First-principles data

Task: estimate the the study of a molecule's splitting in DFT (r2SCAN, on a path from the gas that only a learned potential relaxed) result for the (10-11) facet of GdB2 (gadolinium diboride) (P6/mmm, hexagonal) (remark: on (10−11)).
Answer: barrier to splitting gaseous H2 in r2SCAN 0 eV

Q: What does DFT-r2SCAN give for the (2 1 1) facet of Au3Cs4 (I-43d, cubic) (remark: on the second side of (211), next to Au and Cs)?
A: The barrier to splitting gaseous H2 in r2SCAN is 0.733 eV and the transition-state energy for splitting H2 in r2SCAN is 0.73 eV.

Q: What does DFT-r2SCAN give for the (1 1 0) facet of Ga2Pt2Ba (P21/c, monoclinic) (remark: on (110), nearest to Pt)?
A: The barrier to splitting gaseous H2 in r2SCAN is 0.06 eV.

Task: estimate the DFT-r2SCAN result for the (1 1 1) facet of NiYB4 (I4/mmm, tetragonal) (remark: on (111), nearest to Ni).
Answer: barrier to splitting gaseous H2 in r2SCAN 0.18 eV

Task: estimate the DFT-r2SCAN result for the (0 1 0) facet of AlZr3O (Cmcm, orthorhombic) (remark: on (010), with the saddle 0.35 eV below the gas).
Answer: barrier to splitting gaseous H2 in r2SCAN 0 eV

Task: estimate the DFT-r2SCAN result for the (1 0 1) facet of CuV2O6 (copper metavanadate) (P-1, triclinic) (remark: on (101), next to Cu and O).
Answer: barrier to splitting gaseous H2 in r2SCAN 0.867 eV and transition-state energy for splitting H2 in r2SCAN 0.87 eV

Task: estimate the DFT-r2SCAN result for the (0 1 0) facet of CuAgGeSe3 (Cc, monoclinic) (remark: on (010), next to Ge and Se).
Answer: barrier to splitting gaseous H2 in r2SCAN 1.107 eV

Task: estimate the DFT-r2SCAN result for the (0 0 1) facet of ZnNaAs (P4/nmm, tetragonal) (remark: on (001), next to As).
Answer: barrier to splitting gaseous H2 in r2SCAN 3.005 eV, energy of H2's fragments side by side in r2SCAN 1.78 eV and transition-state energy for splitting H2 in r2SCAN 3.01 eV